{"formula": "CH₃C(CH₂)(CH₃)N(ads) → CH₃C(CH₂)CH₃(ads) + N(ads) on Si-terminated Mo₃Si(110)", "xc": "RPBE//rev-vdW-DF2", "remark": "not checked against measurements", "reaction energy relative to isolated adsorbed species, without coadsorbate interactions [eV]": 0.75}
{"formula": "clean tungsten (110) surface", "case": "reaction HfCl4 → HfCl3* + Cl* at a full inhibitor layer of 1,3-diisopropylimidazol-2-ylidene (bound by IiPr → C9H15N2* + ½ H2; 1.3 per nm²), less one molecule per cell,, slab cell with a surface area of 1.48 nm²", "xc": "optB88-vdW//r2SCAN+rVV10", "remark": "not checked against measurements", "reaction energy to the adsorbed products, relative to the separated reactants [eV]": -2.42}
{"formula": "Si(110) with H termination away from the reaction site", "case": "reaction GeH4(g) → GeH3* + H* (dissociative adsorption; GeH3 goes to the Si atom and H to the Ge atom) at two bonded surface atoms (bare Si and bare Ge), lateral cell area of 1.25 nm²", "xc": "HSE06-D3(BJ)//r2SCAN+rVV10 with a CCSD(T) cluster correction", "remark": "not checked against measurements; one fragment hasn't reached its own site; other bonds change too", "reaction energy relative to the separated reactants [eV]": -0.77}
{"formula": "amorphous Ta₂O₅ with 4.7 OH/nm²", "case": "reaction O-H* + Ru(chd)(CO)3 → O-Ru(CO)3(chd·H)* (Ru(chd)(CO)3 = tricarbonyl(1,3-cyclohexadiene)ruthenium), slab cell with a surface area of 1.27 nm²", "xc": "ωB97M-V//r2SCAN+rVV10", "remark": "not checked against measurements; one patch of a glass that a learned potential made; other bonds change too; the slab has a lower form", "reaction energy to the adsorbed products, relative to the separated reactants [eV]": -0.75}
{"formula": "clean copper (111) surface", "case": "reaction Et2S2 → C2H5S* + C2H5S* (Et2S2 = diethyl disulfide), slab cell with a surface area of 0.88 nm²", "xc": "RPBE//r2SCAN+rVV10", "remark": "not checked against measurements", "reaction energy to the adsorbed products, relative to the separated reactants [eV]": -0.74}
{"formula": "reaction Ru(C2H5)Cp(CO)2* → Ru(C2H5)Cp(CO)* + CO* on Ru(10-11)", "xc": "RPBE//rev-vdW-DF2", "remark": "this method puts whole depositions too far uphill; a bond is so stretched that an adsorbate may be little more than its pieces", "reaction energy relative to isolated adsorbed species, without coadsorbate interactions [eV]": -1.44}
{"formula": "Ni(CH₂CHCH₂)* → Ni(CH₂CHCH)* + H* on Ni/Si-terminated NiSi(111)", "xc": "optB88-vdW//rev-vdW-DF2", "remark": "this method puts whole depositions too far uphill", "reaction energy relative to isolated adsorbed species, without coadsorbate interactions [eV]": -0.14}
{"formula": "PtCl(CO)₂* → PtCl(CO)* + CO* step on the Si-terminated PtSi(011) surface, indexed with b < a < c", "xc": "r2SCAN+rVV10//rev-vdW-DF2", "remark": "this method puts whole depositions too far uphill; a bond is so stretched that an adsorbate may be little more than its pieces", "reaction energy relative to isolated adsorbed species, without coadsorbate interactions [eV]": -0.54}